Computed values

We ran r2SCAN with independent particles and HSE06's gap, where absorption reaches 1 per μm on potassium zinc oxide (K$_{2}$ZnO$_{2}$) [Ibam, orthorhombic] (gap: HSE06, wavelength: 589, thickness: 500) and found that its photon energy at which absorption reaches 1 per μm is 3.79 eV.

We ran r2SCAN with independent particles and HSE06's gap, where absorption reaches 1 per μm on potassium zinc phosphide (KZnP) [P$\bar{6}$m2, hexagonal] (gap: HSE06, wavelength: 589, thickness: 500) (remark: by direct transitions alone, 0.14 eV above the indirect gap) and found that its photon energy at which absorption reaches 1 per μm is 1.71 eV.

We ran r2SCAN+rVV10 with independent particles and HSE06's gap, where absorption reaches 1 per μm on Be$_{2}$PoTe [P3m1, trigonal] (gap: HSE06, wavelength: 589, thickness: 500) (remark: by direct transitions alone, 0.52 eV above the indirect gap) and found that its photon energy at which absorption reaches 1 per μm is 3.07 eV.

When NaVO$_{2}$(OH)$_{2}$ [Fdd2, orthorhombic] (gap: HSE06, wavelength: 589, thickness: 500) is calculated with r2SCAN with independent particles and HSE06's gap, where absorption reaches 1 per μm, the photon energy at which absorption reaches 1 per μm is 5.26 eV.